First-principles data

According to r2SCAN+rVV10, Li<sub>3</sub>AgGe in R3m, #160 has a plasma frequency for light polarized along a of 5.88 eV, an ω<sub>p</sub>,b of 5.88 eV, a plasma frequency along the c axis of 3.90 eV and a largest plasma energy ħω_p along any direction of 5.88 eV.

According to r2SCAN+rVV10, HfZrC2 in P4/mmm has a plasma frequency for light polarized along a of 3.23 eV, an ω<sub>p</sub>,b of 3.23 eV, a plasma frequency along the c axis of 3.34 eV and a largest plasma energy ħω_p along any direction of 3.34 eV.